Calculated properties

rVV10 run on C8H20AuF6N4P in C2/m, No. 12, pressurized to 2 GPa (remark: doubtful) finished: hole effective mass (harmonic mean over directions) = 2.858 m₀
PBEsol run on Na2CsSbSe4 in I-42m, No. 121, uniaxial strain ∥ [100]: -0.8% finished: hole effective mass (harmonic mean over directions) = 1.921 m₀, strain energy per atom = 0.204 meV per atom, σ (uniaxial, tension positive) = -0.219 GPa
PBEsol run on AlBa2SbO6 in Fm-3m, No. 225 (remark: doubtful) finished: hole effective mass (harmonic mean over directions) = 0.931 m₀
r²SCAN+D3(BJ) run on C2Br6Zn in P2_1/c, No. 14, pressurized to 2 GPa finished: hole effective mass (harmonic mean over directions) = 1.054 m₀